DFT results

An In atom (bonded to 6 O; 3.52 Å from the defect) at an O vacancy holding one H (charge +1; as H on metal; the missing O was bonded to 2 In and 2 Zn; nearest metals In at 1.9 Å, Zn at 2.5 Å, In at 2.6 Å, Zn at 3.0 Å and Zn at 3.4 Å) in amorphous In-Ga-Zn oxide (In:Ga:Zn = 1:1:2) was studied in HSE06 on r²SCAN geometries (remark: such values missed their lab check, which had only other elements; a learned potential made the glass; the sign means little, as η is near 1), where its QCC C_Q for In-115 equals -194 MHz.
Tricarbonyl(cycloheptatriene)molybdenum adsorbed on a full inhibitor layer of acetylacetone (enol) (bound by Hacac → C5H7O2* + ½ H2; 2.7 per nm²) on bare tungsten(110) (1.48 nm² periodic slab, gas held at 10 Pa) was studied in transition-state theory on optB88-vdW//r²SCAN+rVV10 (remark: not checked against measurements; with estimated vibrations), where its log10 θ_mol,eq (fractional, non-reactive) at 250 °C equals -7.6.
Within ωB97M-V without VV10//ωB97X-D3(BJ), gaseous Al(MeCp)Me2 (name: dimethyl(methylcyclopentadienyl)aluminium) is found to have a μ of 1.32 D.
Within RPA@PBEsol//r²SCAN+rVV10, AlMe2Cl adsorbed on Si0.5Ge0.5(100)-(2×1), with one Cl on each dimer atom (coverage 0.82 per nm², intact) (remark: not checked against measurements; one random arrangement of the alloy; counts from the monomer, though the vapour can be largely dimers; at best metastable, as a reacted form is lower in r2SCAN+rVV10) is found to have a ΔE_ads (negative means binding) of -0.38 eV.